Computed values

Q: What does ωB97X-D3(BJ) give for the gas-phase reaction Si(CH3)3(N(CH3)2) + cyclo[OSiH2OSiH2OSiH2OSiH2] → Si(CH3)3(OSiH2OSiH2OSiH2OSiH2N(CH3)2) (second reactant: a molecular model of a siloxane ring of four Si; surface modeled: silica)?
A: The ΔS_rxn at 298 K and 1 bar is -178.5 J/(mol K) and the zero-point energy correction to the reaction enthalpy is 4.7 kJ mol⁻¹.

Q: What does ωB97X-D3(BJ) give for the vapor-phase ligand metathesis of InF₃ with Zn(C₂H₅)₂ giving In(C₂H₅)F₂ and Zn(C₂H₅)F?
A: The ΔS_rxn at 298 K and 1 bar is 5.3 J/(mol K) and the zero-point energy correction to the reaction enthalpy is 3.0 kJ mol⁻¹.